Simulation summary

crystal & space group & case & functional & result & observed \\
\hline
tetragonal HfNbFe$_4$Sn$_2$ & P4/mmm & - & r2SCAN & D$_{calc}$ 9.96 g/cm³; formation energy ΔE$_{cp}$ relative to the most competing phases 81 meV atom⁻¹; atomisation energy per atom 4.82 eV per atom; total density of states (TDOS) at E$_F$ 0.54 per eV per atom & - \\
orthorhombic HfP$_2$Se$_7$ & Fmmm & - & r2SCAN+rVV10 & D$_{calc}$ 4.98 g/cm³; formation energy ΔE$_{cp}$ relative to the most competing phases 259 meV atom⁻¹; atomisation energy per atom 3.52 eV per atom; total density of states (TDOS) at E$_F$ 0.15 per eV per atom & - \\
orthorhombic CrGe$_4$ & Pmma & - & r2SCAN & D$_{calc}$ 5.39 g/cm³; formation energy ΔE$_{cp}$ relative to the most competing phases 47 meV atom⁻¹; atomisation energy per atom 3.76 eV per atom; total density of states (TDOS) at E$_F$ 0.05 per eV per atom & - \\
trigonal AuVSe$_3$ & P$\bar{3}$m1 & - & r2SCAN+rVV10 & D$_{calc}$ 7.63 g/cm³; formation energy ΔE$_{cp}$ relative to the most competing phases 149 meV atom⁻¹; atomisation energy per atom 3.77 eV per atom; total density of states (TDOS) at E$_F$ 0.46 per eV per atom & - \\
MnO & Pm-3n & - & r2SCAN+U & D$_{calc}$ 3.61 g/cm³; formation energy ΔE$_{cp}$ relative to the most competing phases 101 meV atom⁻¹ & MnO (manganosite, Fm-3m): density = 5.364 g/cm³ \\
monoclinic FeCrO$_3$ & C2/m & - & r2SCAN+U & D$_{calc}$ 4.79 g/cm³; formation energy ΔE$_{cp}$ relative to the most competing phases 38 meV atom⁻¹ & FeCrO3 (R-3c): density = 5 g/cm³ \\
tetragonal ordered In$_{0.5}$Al$_{0.5}$Bi & I$\bar{4}$2d & - & r2SCAN+rVV10 & D$_{calc}$ 6.70 g/cm³; formation energy ΔE$_{cp}$ relative to the most competing phases 13 meV atom⁻¹; atomisation energy per atom 2.88 eV per atom; total density of states (TDOS) at E$_F$ 0.00 per eV per atom & - \\
Li6Al3TaF20 & Cmm2 & - & r2SCAN & D$_{calc}$ 3.64 g/cm³; formation energy ΔE$_{cp}$ relative to the most competing phases 72 meV atom⁻¹; atomisation energy per atom 4.99 eV per atom & - \\
orthorhombic PtAu$_2$O$_5$ & Pbam & no spin & r2SCAN & D$_{calc}$ 10.07 g/cm³; atomisation energy per atom 3.59 eV per atom; total density of states (TDOS) at E$_F$ 0.407 per eV per atom & - \\
hexagonal TaNb$_3$Be$_4$B$_4$ & P$\bar{6}$m2 & - & r2SCAN & D$_{calc}$ 7.45 g/cm³; formation energy ΔE$_{cp}$ relative to the most competing phases 0 meV atom⁻¹; atomisation energy per atom 6.32 eV per atom; total density of states (TDOS) at E$_F$ 0.07 per eV per atom & - \\
monoclinic HfRuTaO$_7$ & P2$_1$/c & - & r2SCAN+rVV10 & D$_{calc}$ 8.40 g/cm³; formation energy ΔE$_{cp}$ relative to the most competing phases 35 meV atom⁻¹; atomisation energy per atom 6.76 eV per atom & - \\
orthorhombic Lu$_3$CuO$_5$ & Pnma & - & r2SCAN & D$_{calc}$ 8.67 g/cm³; formation energy ΔE$_{cp}$ relative to the most competing phases 41 meV atom⁻¹; atomisation energy per atom 6.72 eV per atom & - \\